Simulation summary

| formula | space group | case | functional | remark | result | measured |
|---|---|---|---|---|---|---|
| LuAlTa2O8 | P2 | - | DFT (PBEsol) | - | photon energy at which the absorption coefficient reaches 10 μm⁻¹ 4.300 eV; reflectance at 589 nm 16.21 %; RI at 589 nm 2.348; absorption index k at 589 nm 0.000; RI at 193 nm 1.986 | - |
| Ga2Si2O7 | C2/m | uniaxial [001] strain of -1.2% | DFT (PBEsol) | - | hole conductivity effective mass (directional harmonic mean) 1.525 m0; E(ε) − E(0) 1.246 meV/atom; σ_uniaxial (tensile > 0) -2.879 GPa | - |
| rock-salt GaN | Fm-3m | - | DFT (PBEsol) | - | B0 232 GPa | bulk modulus = 208 GPa (NaCl type, high-pressure phase, equation-of-state fit, high-pressure X-ray diffraction) |
| KTlInF7 | Imma | Imm2 ordered phase, 0% dissimilar pairs | hybrid DFT (HSE06) | - | calculated band gap 4.7 eV | - |
| CdI2-type nickel dioxide | - | - | DFT (LDA) | doubtful: it relaxed to a cell whose proportions differ from the given one's by over 8% | average electron effective mass 0.73 m0 | - |
| Co5Ge3 | Cmmm | +2.4% biaxial strain in the (010) plane, other dimensions held | GAM | - | density of states N(E) averaged over approximately EF ± 0.2 eV 1.019 states/eV per atom; spin polarization near the Fermi level -44.69 %; max. atomic spin moment ms 1.284 Bohr magnetons | - |
| TiIrCoPt | F-43m | - | optPBE-vdW | - | density of states N(E) averaged over approximately EF ± 0.2 eV 1.473 states/eV per atom; average Fermi velocity 1.835 10⁵ m/s; spin polarization near the Fermi level -46.16 %; max. atomic spin moment ms 1.401 Bohr magnetons | - |
| Ba3As2S8 | P-3m1 | +1.5% (0001) biaxial strain | PET-MAD-S 1.6+D3(BJ) (machine-learned potential) | - | atomic volume 27 Å³/atom | - |
| TiMn2P2 | I4/mmm | - | BLYP | - | density of states N(E) averaged over approximately EF ± 0.2 eV 0.924 states/eV per atom | - |
| Ta6SiC2 | P-6 | - | hybrid DFT (HSE06) | doubtful: it includes the strain energy of another functional's geometry | formation energy -0.2 eV atom⁻¹ | - |
| In5Te6 | C2/m | -3% biaxial strain in the (010) plane | PET-OMAD-S (machine-learned potential) | - | atomic volume 29 Å³/atom | - |
| MnPd5 | Amm2 | +0.75% uniaxial strain along [100] | hybrid DFT (HSE06) | - | net magnetization 0.1 μ_B/atom | - |